First-principles data

Compound & Symmetry & System & Theory & Result \\
\hline
Zr2N2S & P63/mmc & - & r2SCAN & nearest-neighbour Zr–N distance 2.13 Å; nearest-neighbour Zr–S distance 2.83 Å \\
Ca6 O8 Sn1 (100) & Fm$\bar{3}$m & top layer O, then Ca$_{4}$O$_{2}$, from the bulk band edges & r2SCAN & EA 0.97 eV \\